Q: What does r2SCAN + one-dimensional multiphonon theory with HSE06 coupling give for the vacancy-aluminum pair (V(N)–Al(Si)) in beta-trisilicon tetranitride (N site, CN = 3 (Si), d_avg = 1.73 Å, M = 0 μB (q = +2), 1 μB (q = +1)) (remark: a lower electronic state was found; one charge is never the lowest (negative U); the carrier changes its orbital on the way; from an extrapolated curve; other routes probably dominate; such values missed their lab check badly, and real capture can be far faster)?
A: The σn(T = 300 K) for direct multiphonon capture of an electron at a defect of charge +2 is 3.8e-21 cm².